Computed values

Q: What does rVV10 give for ZrHf2SSe5 (No. 156) ([11-20] axis strained by -1.5%, remaining dimensions unchanged) (remark: without LO-TO splitting)?
A: The highest optical phonon frequency at Γ is 305 1/cm.

Task: estimate the PET-OMat-S (machine-learned potential) result for Ag2CdI4 (I-42m) (+2.4% biaxial strain in the (100) plane) (remark: without LO-TO splitting).
Answer: highest optical phonon frequency at Γ 130 1/cm

Task: estimate the r2SCAN result for KGeP (P3m1).
Answer: hole effective mass mh* harmonically averaged over directions 0.412 mₑ

Q: What does HSE06 give for CoIn (No. 221) (remark: doubtful)?
A: The formation energy from the elements is 0.06 eV per atom.

Task: estimate the LDA result for OsRuFe2P8 (No. 12) (remark: doubtful: the gap is so narrow that the bands may be inverted).
Answer: hole effective mass mh* harmonically averaged over directions 1.224 mₑ

Task: estimate the SG4 result for mercury(II) telluride (No. 216) ([111] axis strained by +2%, remaining dimensions unchanged).
Answer: elastic strain energy 2.857 meV atom⁻¹ and axial stress under uniaxial loading (tensile positive) 1.335 GPa

Q: What does WC give for NaH (Fm-3m)?
A: The calculated minimum direct energy gap is 4.552 eV.

Q: What does PBEsol give for HfZr4Ga (P4/mmm)?
A: The cell volume per atom is 20.9 Å³/atom.

Q: What does r2SCAN+SOC give for YCu3B2 (No. 191)?
A: The cell volume per atom is 11.9 Å³/atom.

Task: estimate the PBEsol result for ordered InAs0.5Sb0.5 (No. 115).
Answer: G_VRH 22.60 GPa, aggregate Young's modulus Y (VRH) 58.64 GPa, stiffness matrix element C11 83.02 GPa, stiffness matrix element C12 23.78 GPa, stiffness matrix element C13 38.07 GPa and stiffness matrix element C33 67.80 GPa

Task: estimate the PBEsol result for Ba4AsBr5 (Immm).
Answer: B0 23 GPa

Task: estimate the LDA result for Sr6AlFeO2 (No. 225) (ε_[111] = -0.5%, uniaxial).
Answer: N(E) within ~0.2 eV of EF 1.242 states/eV per atom, spin polarisation in the vicinity of the Fermi level -53.75 % and maximum spin magnetic moment on a single atom 2.781 μB